First-principles data

## Zr3GeO8 (P-43m)
DFT (PBEsol) results
calculated smallest direct gap: 4.088 eV

## Na2TiF6 (sodium fluorotitanate) (P-31m)
DFT (PBEsol) results
calculated smallest direct gap: 5.030 eV

## In2Ga6Se7S (P3m1), +0.5% equibiaxial strain in (0001)
HSE06+D3(BJ) results
calculated smallest direct gap: 1.441 eV
energy relative to the unstrained cell: 0.447 meV/atom
mean in-plane stress, positive in tension: 0.580 GPa

## RbK2InCl4 (P2/m), +0.75% biaxial strain in the (001) plane
DFT (PBEsol) results
calculated smallest direct gap: 3.399 eV

## CdZn4Se4Te (Imm2), under 1 GPa
HSE06 hybrid DFT results
calculated smallest direct gap: 1.688 eV

## SnPbS2 (Pm)
HSE06 hybrid DFT results
calculated smallest direct gap: 1.553 eV

## BaSrHf2O6 (R3), under 5 GPa
DD-r2SCANH results
calculated smallest direct gap: 7.443 eV

## InAl7As5Sb3 (R3m)
HSE06 hybrid DFT results
calculated smallest direct gap: 1.232 eV

## BaMg3O4 (Cmmm)
HSE06 hybrid DFT results
remark: doubtful: two programs disagree under PBEsol
calculated smallest direct gap: 3.910 eV

## Ag2GaAlO4 (I-4)
DD-r2SCANH results
calculated smallest direct gap: 3.189 eV

## Zn2Ga2O5 (R3m), +3% biaxial strain in the (10-10) plane
DFT-LDA results
calculated smallest direct gap: 0.873 eV

## CaMg2Al2Se6 (P1)
WC results
calculated smallest direct gap: 1.923 eV

## CsLiSnF6 (P312), in the unit cell of CsLiTiF6
WC results
calculated smallest direct gap: 5.731 eV

## Al5NAs4 (Imm2)
HSE06 hybrid DFT results
calculated smallest direct gap: 0.719 eV

## Ga2AlNP2 (I-4m2)
HSE06 hybrid DFT results
calculated smallest direct gap: 1.528 eV

## NaZnAsO4 (sodium zinc arsenate) (I-4)
r2SCAN0 results
calculated smallest direct gap: 6.281 eV